Computed values

Within HSE06 hybrid DFT, the (101) surface of beta-lithium metatitanate (top layer Li$_2$TiO$_3$, then Li$_2$TiO$_3$, from the bulk band edges) is found to have an ionization energy of 7.07 eV. The (210) surface of Mg3SbN (Pm-3m) (ending in half a plane of MgSb over Mg2N, from the bulk band edges) was studied in HSE06 hybrid DFT, where its ionization energy equals 4.63 eV. The (011) surface of BaNd2CoO5 (Immm) (ending in half a plane of Ba over O, from the bulk band edges) was studied in r²SCAN+U (remark: 4f levels left out), where its ionization energy equals 2.89 eV. Within HSE06 hybrid DFT, the (10-10) surface of Ba$_3$Si$_6$O$_9$N$_4$ (P3, trigonal) (top layer Si, then N, from the bulk band edges) is found to have an ionization energy of 6.59 eV. The (221) surface of LaMgB$_3$O$_7$ (Cmme, orthorhombic) (top layer a half-occupied layer of O, then B, from the bulk band edges) was studied in HSE06 hybrid DFT, where its ionization energy equals 8.07 eV. The (111) surface of carbon (Fd-3m, cubic) (top layer C, then C, from the bulk band edges) was studied in r2SCAN meta-GGA, where its ionization energy equals 7.13 eV. Measurements on it find an ionisation energy of 6.25 eV (diamond, single crystal, (111) face, 2x1 reconstruction). The (01-12) surface of Bi$_4$In$_2$S$_9$ (P-3c1, trigonal) (top layer S, then 2 S, from the bulk band edges) was studied in r²SCAN+rVV10, where its ionization energy equals 5.36 eV. Within HSE06 hybrid DFT, a (101)-oriented surface of Mo2EuTlO8 (P4/nnc) (terminated by a half-occupied layer of Tl over O, from the bulk band edges) is found to have an ionization energy of 8.31 eV. The (011) surface of β-bismuth niobate (top layer O, then O and O, from the bulk band edges) was studied in HSE06 hybrid DFT, where its ionization energy equals 8.07 eV. The (100) surface of SrZnV$_2$O$_7$ (P2$_1$/c, monoclinic) (top layer O, then O and SrZnVO$_2$, from the bulk band edges) was studied in HSE06 hybrid DFT, where its ionization energy equals 8.45 eV. The (001) surface of CuWO$_3$F$_2$ (P2$_1$/m, monoclinic) (top layer a half-occupied layer of Cu, then 2 F, from the bulk band edges) was studied in r2SCAN meta-GGA, where its ionization energy equals 8.31 eV. The (102) surface of CsI$_4$ (P2$_1$/c, monoclinic) (top layer I, then CsI, from the bulk band edges) was studied in r²SCAN+rVV10, where its ionization energy equals 5.91 eV. Within HSE06 hybrid DFT, the (100) surface of CuScSnSeS2 (Cmcm) (ending in CuScSnSeS2 over CuScSnSeS2, from the bulk band edges) is found to have an ionization energy of 5.26 eV. The (010) surface of MgZnSe$_2$ (Pmc2$_1$, orthorhombic) (top layer ZnSe, then MgSe, from the bulk band edges) was studied in r²SCAN+rVV10, where its ionization energy equals 6.54 eV. Within HSE06 hybrid DFT, the (110) surface of HgCdS$_2$ (Pna2$_1$, orthorhombic) (top layer CdS, then HgS, from the bulk band edges) is found to have an ionization energy of 6.29 eV. Within r2SCAN meta-GGA, the (112) surface of GaAlP$_2$ (P-4m2, tetragonal) (top layer GaAlP$_2$, then GaAlP$_2$, from the bulk band edges) is found to have an ionization energy of 5.74 eV. The (010) surface of M'-yttrium tantalate (top layer 2 O, then Y, from the bulk band edges) was studied in r2SCAN meta-GGA, where its ionization energy equals 7.88 eV. Within r2SCAN meta-GGA, the (10-10) surface of Ce$_3$AlTiS$_7$ (P6$_3$, hexagonal) (top layer S, then S and Ce, from the bulk band edges) is found to have an ionization energy of 4.26 eV. The (110) surface of C$_8$H$_8$BF$_2$LiN$_2$O$_4$ (P2$_1$/m, monoclinic) (top layer F, then H (out of CH$_2$), BO (out of BOF), F (out of NF), C, H, COH (out of COH$_3$), CO (out of COH) and C$_2$H, from the bulk band edges) was studied in HSE06 hybrid DFT, where its ionization energy equals 8.88 eV. The (10-14) surface of 57R-silicon carbide (top layer Si (out of Si$_2$C), then a half-occupied layer of C, Si (out of SiC$_2$), C, a half-occupied layer of Si$_4$C$_4$, Si, SiC, C (out of SiC), Si (out of SiC), C, Si$_3$C$_4$ (out of Si$_4$C$_4$) and Si, from the bulk band edges) was studied in HSE06 hybrid DFT, where its ionization energy equals 5.99 eV. Measurements on SiC (phase not stated) find an ionisation energy of 6.46 eV (p-type; sum of electron affinity and band gap). Within HSE06 hybrid DFT, the (001) surface of Sr$_3$CaCu$_4$O$_8$ (Pmmm, orthorhombic) (top layer CuO, then SrO, CuO, SrO, CuO and CaO, from the bulk band edges) is found to have an ionization energy of 6.35 eV. Within r²SCAN+rVV10, the (021) surface of C$_2$H$_4$LiO$_5$P (P2$_1$/c, monoclinic) (top layer H, then a half-occupied layer of H, LiO and 2 O, from the bulk band edges) is found to have an ionization energy of 6.95 eV. The (110) surface of Sr$_5$TeSe$_4$ (I4/m, tetragonal) (top layer SrTe, then SrSe, from the bulk band edges) was studied in r²SCAN+rVV10, where its ionization energy equals 5.26 eV. Within r²SCAN+rVV10, the (0001) surface of SrAg$_2$Te$_2$ (P-3m1, trigonal) (top layer Ag, then Te, from the bulk band edges) is found to have an ionization energy of 4.97 eV. The (103) surface of Mg$_3$SeS$_2$ (Immm, orthorhombic) (top layer Mg$_3$SeS$_2$, then Mg$_3$SeS$_2$, from the bulk band edges) was studied in HSE06 hybrid DFT, where its ionization energy equals 5.63 eV. The (11-20) surface of La2CoFeO6 (R-3) (ending in 2 O over O, from the bulk band edges) was studied in HSE06 hybrid DFT, where its ionization energy equals 6.66 eV. The (101) surface of Mg$_2$TeSe (I-42d, tetragonal) (top layer a half-occupied layer of Te, then Mg, from the bulk band edges) was studied in HSE06 hybrid DFT, where its ionization energy equals 6.63 eV. Within HSE06 hybrid DFT, the (110) surface of pseudobrookite ferric titanate (top layer 2 O, then O, from the bulk band edges) is found to have an ionization energy of 7.15 eV. The (010) surface of C6H5Br3Se (C2/c) (ending in 2 H over 2 H, 4 C, C2H2, C2H2 and 4 C, from the bulk band edges) was studied in HSE06 hybrid DFT, where its ionization energy equals 5.58 eV. Within r2SCAN meta-GGA, the (001) surface of Ag$_2$Cu(NO$_3$)$_4$ (P-1, triclinic) (top layer O (out of NO), then a half-occupied layer of O, N (out of NO), O, N (out of NO) and O, from the bulk band edges) is found to have an ionization energy of 7.56 eV. Within HSE06 hybrid DFT, the (010) surface of Sr$_2$VO(AsO$_4$)$_2$ (Cc, monoclinic) (top layer 2 O, then Sr and As, from the bulk band edges) is found to have an ionization energy of 6.92 eV. The (001) surface of Be(H2PO2)2 (P41212) (ending in H over P, from the bulk band edges) was studied in r²SCAN+rVV10, where its ionization energy equals 6.55 eV.